{"formula": "Ca2Mg(BO3)2", "sg": "R-3m, rhombohedral", "xc": "r²SCAN", "magnitude of e²qQ/h at the Mg site [MHz]": 3.37, "position of the highest-frequency peak in the magnesium NQR spectrum [MHz]": 1.01, "electric field gradient Vzz at B [×10²¹ V/m²]": 2.84, "asymmetry parameter η of the B EFG tensor": 0.00, "magnitude of e²qQ/h at the B site [MHz]": 2.78, "position of the highest-frequency peak in the boron NQR spectrum [MHz]": 1.39}
{"formula": "KLi2Ga2Ge2", "sg": "R-3m", "xc": "r²SCAN", "plasma frequency [eV]": 2.39, "Fermi velocity vF (rms) [×10⁵ m/s]": 4.94, "ρ·λ [×10⁻¹⁶ Ω m²]": 46.2, "minimum unscreened plasma frequency [eV]": 1.53, "maximum Drude plasma frequency [eV]": 2.72, "best-axis ρλ [×10⁻¹⁶ Ω m²]": 38.2}
{"formula": "SrCaMnSe3", "sg": "Cmcm, orthorhombic", "xc": "r²SCAN", "mean-field critical temperature [K]": 208, "paramagnetic Curie temperature θp [K]": -275, "magnon bandwidth [meV]": 26, "largest spin-wave velocity [km/s]": 16, "minimum magnon velocity v_min [km/s]": 0.55}
{"formula": "CsK3Na2As2", "sg": "P3m1", "xc": "r2SCAN+rVV10 shifted to the HSE06 gap", "calculated absorption edge offset above Eg [eV]": 0.22, "direct optical absorption onset E_onset at 10 μm⁻¹ [eV]": 2.00, "direct absorption coefficient at 589 nm [per μm]": 15, "ideal PCE at 0.5 μm absorber thickness (direct transitions only) [%]": 22.1}
{"formula": "SrCd2", "sg": "Imma, orthorhombic", "xc": "r²SCAN", "absorptive part of the interband relative permittivity at 0.5 eV": 69, "absorptive part of the interband relative permittivity at 0.75 eV": 44, "absorptive part of the interband relative permittivity at 1 eV": 27, "absorptive part of the interband relative permittivity at 1.25 eV": 22, "absorptive part of the interband relative permittivity at 1.5 eV": 26, "absorptive part of the interband relative permittivity at 2 eV": 14}
{"formula": "Cr2Ti3Nb(PO4)6", "sg": "P1", "xc": "r2SCAN+U", "bulk elastic modulus [GPa]": 129}
{"formula": "C4H10Cl4O2W", "sg": "Cc, monoclinic", "xc": "r2SCAN+rVV10 shifted to the HSE06 gap", "nb(589 nm)": 1.67, "n at 589 nm along the indicatrix axis 39° from the crystallographic c axis": 1.71, "n(589 nm) at 40° from the a axis": 1.73}
{"formula": "Y2CuZn3", "sg": "Pmm2, orthorhombic", "xc": "r²SCAN", "stiffness matrix element C11 [GPa]": 80.8, "stiffness matrix element C12 [GPa]": 54.5, "stiffness matrix element C13 [GPa]": 60.2, "stiffness matrix element C22 [GPa]": 146, "stiffness matrix element C23 [GPa]": 58.6, "stiffness matrix element C33 [GPa]": 143}
{"formula": "CaPd5Si3", "sg": "Pnma, orthorhombic", "xc": "r²SCAN", "partial DOS of Ca 3d states at EF per eV and Ca atom": 0.39, "partial DOS of Pd 4d states at EF per eV and Pd atom": 0.22, "partial DOS of Si 3p states at EF per eV and Si atom": 0.42}
{"formula": "Na2Cu2(P2O7)F2", "sg": "C2/c, monoclinic", "xc": "r2SCAN+U", "first-neighbor distance r(P–O) [angstrom]": 1.49, "first-neighbor distance r(Cu–F) [angstrom]": 1.88, "first-neighbor distance r(Na–F) [angstrom]": 2.25}
{"formula": "C9H11Cl3N2O3", "sg": "P-1, triclinic", "xc": "r2SCAN+rVV10", "first-neighbor distance r(H–O) [angstrom]": 1.01, "first-neighbor distance r(H–N) [angstrom]": 1.02, "first-neighbor distance r(C–H) [angstrom]": 1.09, "first-neighbor distance r(C–N) [angstrom]": 1.16, "first-neighbor distance r(C–O) [angstrom]": 1.24, "C–C nearest-neighbor distance [angstrom]": 1.40}
{"formula": "AgGeF5", "sg": "C2/c", "xc": "r²SCAN", "elastic shear modulus [GPa]": 11.9, "elastic modulus [GPa]": 32.3, "negative ratio of transverse to axial strain": 0.36, "ρ_calc [g/cm³]": 4.40, "bulk modulus −V(∂P/∂V) [GPa]": 33.2, "universal anisotropy": 4.6}
{"formula": "Zr3Ti3NiAs2", "sg": "P-62m, hexagonal", "xc": "r²SCAN", "cell volume per atom [Å³/atom]": 17.5}
{"formula": "Cu2Sb2Se5", "sg": "C2/m, monoclinic", "xc": "r2SCAN+rVV10", "mean energy of the filled selenium 4p states measured from the Fermi level [eV]": -2.92}
{"formula": "Rb2AsCl3F2", "sg": "P-1, triclinic", "xc": "r2SCAN + spin-orbit coupling", "valence-band spin splitting [meV]": 0.00, "α (VB spin splitting) [eV Å]": 0.00, "conduction band spin-splitting energy [meV]": 0.00, "spin-splitting coefficient αCB [eV Å]": 0.00}
{"formula": "Ca4Pd3", "sg": "R-3m, rhombohedral", "xc": "r²SCAN", "4d orbital population per Pd atom (occupied states)": 9.7, "mean energy of the filled palladium 4d states measured from the Fermi level [eV]": -2.90}